Calculated properties

With r²SCAN, we obtain for PtRuGeSi (space group P2₁, No. 4) a volume of 14.0 Å³/atom.
Calculations on MoZnSr₂O₆ (space group Fm3̄m, No. 225) (uniaxial strain ∥ [001]: +2%) with HSE03 yield a calculated minimum direct energy gap of 3.470 eV.
Calculations on SnIn₂AgAu₄ (space group Pmm2, No. 25) with r²SCAN yield a calculated band-gap energy of 0.00 eV.
With GGA-PBEsol, we obtain for cubic perovskite ZrBaO₃ (+1% biaxial strain parallel to (111)) an elastic strain energy of 2.801 meV/atom and an average in-plane stress (tensile positive) of 2.998 GPa.
Calculations on rutile SnO₂ (uniaxial strain ∥ [001]: +3%) with rigid-ion Morse (force field) (remark: without LO-TO splitting) yield an ω_max(Γ) of 852 cm⁻¹. Experiment gives unstrained SnO2 (rutile, P42/mnm) a highest zone-centre phonon of 776 cm⁻¹ (B2g Raman).
With GGA-PBEsol, we obtain for AlGaSc₂Se₆ (space group R3, No. 146) a C13 of 28.94 GPa, a C33 of 81.82 GPa, a C44 of 28.47 GPa, a ν_H of 0.260, a polycrystalline P-wave velocity of 4.378 km s⁻¹ and a shear sound speed (polycrystalline) of 2.495 km s⁻¹.
With MACE-MPA-0 (machine-learned potential), we obtain for PbK₂SiTe₄ (space group C2/m, No. 12) (-1.5% biaxial strain parallel to (001)) an elastic strain energy of 2.380 meV/atom and an average in-plane stress (tensile positive) of -0.765 GPa.
Calculations on GaAuSeTe (space group R3m, No. 160) (+0.5% biaxial strain parallel to (0001)) with AM05 yield a volume of 28.4 Å³/atom.
With PBE+U, we obtain for LiCrGeO4 (space group Pnma) a lattice parameter a of 10.40 Å, a b-axis lattice constant of 5.792 Å and a unit-cell parameter c of 4.931 Å.
Calculations on SnCd3Se3Te (space group P4mm) with rev-vdW-DF2 yield a N(E) within ~0.2 eV of E_F of 0.193 states/eV per atom.
Calculations on PbSi₂N₄ (space group I4̄2d, No. 122) with GFN1-xTB (tight binding) yield a volume of 12.5 Å³/atom.
Calculations on Ti₂N₂O (space group Cc, No. 9) with GGA-PBEsol yield a formation energy per atom of -1.97 eV per atom.
Calculations on AlWN₂ (space group P3m1, No. 156) (-1.2% biaxial strain parallel to (0001)) with AM05 yield a volume of 10.8 Å³/atom.
With LDA, we obtain for wurtzite ZnS (space group P6₃mc, No. 186) (uniaxial strain ∥ [0001]: +2.25%) a lowest q = 0 optical phonon frequency ν_opt (minus sign if imaginary) of 73.82 cm⁻¹.
With HSE, we obtain for beta-InSe (remark: doubtful: it includes the strain energy of another functional's geometry) a total-energy difference E − E_P6̄m2 of 1.23 meV/atom.
With GGA-PBEsol, we obtain for Cu₂Ni (space group Fm3̄m, No. 225) a volume of 13.1 Å³/atom.